Simulation summary

formula; space group; method; harmonic mean of the directional hole effective masses [m₀]; maximum local spin moment [μ_B]
NdSc3O8; Cm; HSE06 hybrid DFT; 3.360; 2.861